{"formula": "Cu2 Hg1 In2 S2 Se3", "sg": "Cm", "xc": "r2SCAN", "maximum zone-centre vibrational frequency of the computational cell [cm-1]": 318.9, "enthalpy of mixing ΔH_mix from the Cm end members Cu2HgIn2S5 and Cu2HgIn2Se5 [meV/atom]": 0.372}
{"formula": "ordered Sn0.5Ge0.5Te", "sg": "Pm", "xc": "r2SCAN", "maximum zone-centre vibrational frequency of the computational cell [cm-1]": 146.1, "enthalpy of mixing ΔH_mix from the R3m end members GeTe and SnTe [meV/atom]": 17.25}
{"formula": "H4 S3 Se1 Sr2", "sg": "Cm", "xc": "rVV10", "maximum zone-centre vibrational frequency of the computational cell [cm-1]": 2574, "enthalpy of mixing ΔH_mix from the P-3m1 end members SrH2S2 and SrH2Se2 [meV/atom]": 1.448}
{"formula": "AgCNS", "sg": "Cm", "xc": "PET-OMAD-S (machine-learned potential)", "maximum zone-centre vibrational frequency of the computational cell [cm-1]": 2175}
{"formula": "Ca3SSe2", "sg": "Immm", "xc": "PBEsol", "maximum zone-centre vibrational frequency of the computational cell [cm-1]": 263.0}
{"formula": "ZnGePSb", "sg": "Cm", "xc": "r2SCAN", "maximum zone-centre vibrational frequency of the computational cell [cm-1]": 367.0}
{"formula": "BaSrCa2Zn2Te6", "sg": "Amm2", "xc": "PET-OMAD-S (machine-learned potential)", "maximum zone-centre vibrational frequency of the computational cell [cm-1]": 203.6, "enthalpy of mixing ΔH_mix from the Cmcm end members BaCaZnTe3 and SrCaZnTe3 [meV/atom]": 1.845}
{"formula": "ordered Sn0.625Si0.375", "sg": "Cm", "xc": "PET-OMat-S (machine-learned potential)", "maximum zone-centre vibrational frequency of the computational cell [cm-1]": 328.5}
{"formula": "HfH2S2", "sg": "C2/m", "xc": "r²SCAN+D3(BJ)", "remark": "doubtful: the cell may not be fully relaxed", "maximum zone-centre vibrational frequency of the computational cell [cm-1]": 4356}
{"formula": "Ag1 Cu1 P1", "sg": "F-43m", "xc": "PET-MAD-S 1.6 (machine-learned potential)", "maximum zone-centre vibrational frequency of the computational cell [cm-1]": 302.6, "enthalpy of mixing ΔH_mix from the Fm-3m end members Cu2P and Ag2P [meV/atom]": 89.45}
{"formula": "chalcopyrite MgSnAs2", "sg": "I-42d", "xc": "HSE06", "maximum zone-centre vibrational frequency of the computational cell [cm-1]": 288.0}
{"formula": "Ag1 C1 Cs1 Si1", "sg": "Ama2", "xc": "PBEsol", "maximum zone-centre vibrational frequency of the computational cell [cm-1]": 1206}
{"formula": "ordered Al2S2Te0.5Se0.5", "sg": "Imm2", "xc": "r2SCAN", "maximum zone-centre vibrational frequency of the computational cell [cm-1]": 493.7, "enthalpy of mixing ΔH_mix from the I41md end members Al2S2Se and Al2S2Te [meV/atom]": 1.436}
{"formula": "Ca2Zn", "sg": "I4/mcm", "xc": "PET-OMat-S (machine-learned potential)", "remark": "doubtful: it relaxed to a cell whose proportions differ from the given one's by over 8%", "maximum zone-centre vibrational frequency of the computational cell [cm-1]": 194.0}
{"formula": "Ca1 Pb3 S5 Sn1", "sg": "Imm2", "xc": "PET-MAD-S 1.6 (machine-learned potential)", "maximum zone-centre vibrational frequency of the computational cell [cm-1]": 252.8}
{"formula": "B2 Pb1 S4", "sg": "I422", "xc": "r2SCAN", "maximum zone-centre vibrational frequency of the computational cell [cm-1]": 778.4}
{"formula": "Ag1 Ga4 In1 S2 Se4 Te2", "sg": "P2", "xc": "PBEsol", "maximum zone-centre vibrational frequency of the computational cell [cm-1]": 306.2, "enthalpy of mixing ΔH_mix from the P-42m end members AgInGa4S4Se4 and AgInGa4Te4Se4 [meV/atom]": -2.227}
{"formula": "ordered Al0.5Ga0.5N", "sg": "P4/mmm", "xc": "r2SCAN", "maximum zone-centre vibrational frequency of the computational cell [cm-1]": 675.3, "enthalpy of mixing ΔH_mix from the Fm-3m end members AlN and GaN [meV/atom]": 41.25}
{"formula": "BaSr3O4", "sg": "Pm-3m", "xc": "r2SCAN", "maximum zone-centre vibrational frequency of the computational cell [cm-1]": 303.5, "enthalpy of mixing ΔH_mix from the Fm-3m end members BaO and SrO [meV/atom]": 42.73}
{"formula": "ordered BiSI0.5Cl0.5", "sg": "Pm", "xc": "r²SCAN+D3(BJ)", "maximum zone-centre vibrational frequency of the computational cell [cm-1]": 255.3, "enthalpy of mixing ΔH_mix from the P3m1 end members BiSCl and BiSI [meV/atom]": 4.825}
{"formula": "Pb2 S1 Sn1 Te2", "sg": "Imm2", "xc": "PBEsol", "remark": "doubtful: it relaxed to a cell whose proportions differ from the given one's by over 8%", "maximum zone-centre vibrational frequency of the computational cell [cm-1]": 162.5}
{"formula": "Ge2 Pt1", "sg": "Fm-3m", "xc": "optB88-vdW", "maximum zone-centre vibrational frequency of the computational cell [cm-1]": 199.0}
{"formula": "Ba1 Ge1 Se4 Sr1", "sg": "Pm", "xc": "PET-OMAD-S (machine-learned potential)", "maximum zone-centre vibrational frequency of the computational cell [cm-1]": 288.8}
{"formula": "RhSn2", "sg": "I4/mcm", "xc": "r2SCAN", "maximum zone-centre vibrational frequency of the computational cell [cm-1]": 228.3}
{"formula": "Mo1 Se3", "sg": "Im-3", "xc": "PBEsol", "maximum zone-centre vibrational frequency of the computational cell [cm-1]": 261.1}
{"formula": "ZnPbSn2S2Se2", "sg": "P2/m", "xc": "LDA", "maximum zone-centre vibrational frequency of the computational cell [cm-1]": 251.1}
{"formula": "Zn3HgS4", "sg": "Amm2", "xc": "PET-OMAD-S (machine-learned potential)", "maximum zone-centre vibrational frequency of the computational cell [cm-1]": 342.1, "enthalpy of mixing ΔH_mix from the P42/mnm end members ZnS and HgS [meV/atom]": 21.45}
{"formula": "ordered SnPbS1.5Se0.5", "sg": "Cm", "xc": "r2SCAN", "maximum zone-centre vibrational frequency of the computational cell [cm-1]": 218.6}
{"formula": "chalcopyrite AgAlS2", "sg": "I-42d", "xc": "PET-OMAD-S (machine-learned potential)", "maximum zone-centre vibrational frequency of the computational cell [cm-1]": 432.3}
{"formula": "Na2 Pd1 Se2", "sg": "Cmc21", "xc": "PBEsol", "maximum zone-centre vibrational frequency of the computational cell [cm-1]": 240.4}
{"formula": "ordered Zn1.5Hg0.5WO4", "sg": "P1", "xc": "HSE06", "maximum zone-centre vibrational frequency of the computational cell [cm-1]": 932.8}
{"formula": "Br5 Nb1 Rb2 Se1", "sg": "I4mm", "xc": "r2SCAN", "maximum zone-centre vibrational frequency of the computational cell [cm-1]": 343.2}